compound	measured	method	remark	result
HfGe on diamond(110)	-	DFT (r2SCAN)	-	interface energy E<sub>int</sub> 3.72 J/m²
YOF (0001)/single-layer HfSe<sub>2</sub>	-	r2SCAN+rVV10	this method missed its lab check	film's through-thickness static dielectric constant κ 11.3
In0.1875Ga0.8125As0.75Sb0.25/CdS on InP(110)	-	HSE06+SOC	-	barrier height for holes going from the first layer to the second layer 1.685 eV; calculated energy gap of the first layer 0.538 eV; calculated energy gap of the second layer 2.087 eV
P-4m2 CdZnTe2(100) [zincblende (110)] on P21/c TaON(11-1)	-	r2SCAN+rVV10 with HSE06 band edges	-	barrier height for holes going from the film to the substrate 1.96 eV; barrier height for electrons going from the substrate to the film 0.41 eV
interface between Ti (0001) and TiO<sub>2</sub> (101) (anatase type)	Ti on TiO2: Schottky barrier for electrons = 0.13 eV (8 nm thin film, I-V)	r2SCAN+rVV10 with HSE06 band edges	-	Schottky barrier to the conduction band -0.04 eV
PrMg (110)/HfSiO<sub>4</sub> (101)	-	r2SCAN+rVV10	this method failed a lab check: work of separation	work of separation 1.59 J/m²
bilayer CoC2N2S2	-	r2SCAN+rVV10	-	work of separation 0.222 J/m²; tangential stiffness 12.1 GPa/nm; interlayer distance between facing atomic planes 2.725 Å
cubic ZnS (110) covered by Ta<sub>2</sub>N (10-10)	-	r2SCAN+rVV10 with HSE06 band edges	this method failed a lab check: a barrier's change between two metals on one substrate	Schottky barrier to the conduction band 0.97 eV; Schottky barrier to the valence band 2.43 eV
amorphous B<sub>2</sub>Ba<sub>2</sub>O<sub>5</sub>–GaN interface	-	r2SCAN with hybrid band edges	a learned potential made the glass	hole injection barrier 0.717 eV
In0.5Al0.1875Ga0.3125As/Al0.125Ga0.875As0.6875Sb0.3125 on In0.5Ga0.5As(001)	-	HSE06+SOC	-	barrier height for electrons going from the first layer to the second layer 0.246 eV; barrier height for holes going from the first layer to the second layer -0.378 eV; calculated energy gap of the first layer 0.957 eV; calculated energy gap of the second layer 0.825 eV
Ni<sub>2</sub>In<sub>3</sub> (01-11)/La<sub>2</sub>BiO<sub>2</sub> (103)	-	r2SCAN+rVV10	-	work of separation 1.04 J/m²; minimum distance across the interface d<sub>min</sub> 1.98 Å; contact potential difference Φ(film) − Φ(substrate) 0.73 eV
Ho<sub>2</sub>O<sub>3</sub> (110)/cubic GeTe (110)	-	r2SCAN+rVV10 with HSE06 band edges	4f levels left out	barrier height for holes going from the film to the substrate -2.89 eV; barrier height for electrons going from the substrate to the film 2.36 eV
Pb/BeTe (001) stack	-	r2SCAN with HSE06 band edges	this method failed a lab check: a barrier's change between two contacts on one III–V crystal; this method failed a lab check: a barrier's change between two nitrides or other such compounds on Si or Ge	Schottky barrier to the conduction band 1.87 eV; Schottky barrier to the valence band 0.54 eV
hexagonal MoTe<sub>2</sub> (0001)/KErS<sub>2</sub> (0001)	-	r2SCAN+rVV10	-	work of separation 0.24 J/m²; minimum distance across the interface d<sub>min</sub> 3.47 Å; interfacial dipole shift 2.15 eV
Pb(111) on VSi2(0001) (C40 structure)	-	r2SCAN+rVV10	-	work of separation 1.39 J/m²; W<sub>ad</sub> (capped at 2γ_metal) 0.93 J/m²; Young–Dupré contact angle 0 degrees; interfacial distance 2.57 Å
W<sub>5</sub>Si<sub>3</sub>/N-terminated diamond (110) stack	-	r2SCAN with HSE06 band edges	this method failed its lab check	Schottky barrier to the conduction band 2.90 eV; Schottky barrier to the valence band 2.40 eV
Sc<sub>3</sub>CoC<sub>4</sub>/ZnTe (110) stack	-	DFT (r2SCAN)	-	interface energy E<sub>int</sub> 0.13 J/m²
interface between Al<sub>3</sub>Sc (111) and scheelite-type HfGeO<sub>4</sub> (001)	-	r2SCAN+rVV10 with HSE06 band edges	-	Schottky barrier to the conduction band 1.71 eV
amorphous Al<sub>0.8</sub>Nd<sub>0.2</sub>O<sub>1.5</sub>–4H-SiC interface	-	dielectric-dependent PBE0	a learned potential made the glass; 4f levels left out	calculated dielectric film band gap (E<sub>g</sub>) 6.722 eV
PbSe (111)/Cu<sub>2</sub>HgSiS<sub>4</sub> (010)	-	r2SCAN+rVV10 with HSE06 band edges	-	barrier height for holes going from the film to the substrate 1.57 eV
Au (111)/BaB<sub>2</sub>Se<sub>6</sub> (001)	-	r2SCAN+rVV10	-	minimum distance across the interface d<sub>min</sub> 2.66 Å; interfacial dipole shift 0.67 eV
Ag<sub>3</sub>Sb/6H-SiC (000-1) stack	-	DFT (r2SCAN)	-	interface energy E<sub>int</sub> 1.83 J/m²
ZrIr<sub>3</sub> (100)/Si (100)	-	r2SCAN+rVV10	-	minimum distance across the interface d<sub>min</sub> 2.33 Å; interfacial dipole shift 0.15 eV
InSe (0001) [P6<sub>3</sub>/mmc]/SrSiO<sub>3</sub> (11-1)	-	r2SCAN+rVV10 with HSE06 band edges	-	barrier height for holes going from the film to the substrate 2.58 eV; barrier height for electrons going from the substrate to the film -2.76 eV